Simulation summary

ωB97X-D3(BJ) predicts that the gas-phase addition TS for OsO4 + Si2H6 → OsO2(SiH3O)2 (singlet pathway) has a Si···Si distance (breaking bond) of 2.43 Å, a Mayer bond order of the breaking Si-Si bond of 0.71, a forming Si–O bond length of 2.30 Å and a Si–O Mayer bond order (forming bond) of 0.29.
r²SCAN+rVV10 on rescaled rev-vdW-DF2 geometries predicts that subsurface interstitial H under the Ir(100) surface (1.7 H atoms/nm², most stable site 2.15 to 4.3 Å deep) (remark: the same calculation in rev-vdW-DF2 missed its lab check on pure metals; the real surface reconstructs, unlike this one) has an incorporation energy of H with μ_H = ½ E(H2) (gas-phase molecule, negative if exothermic) of 0.93 eV.